DFT results

Within ωB97X-D3(BJ), gaseous SbFBr2⁺ (doublet, cation of: dibromofluoroantimony) is found to have a Sb-F distance of 1.865 Å, a Sb-Br distance (center to ligand) of 2.529 Å, a Br-Sb-Br angle of 69 degrees and a Br-Sb-F angle of 95 degrees.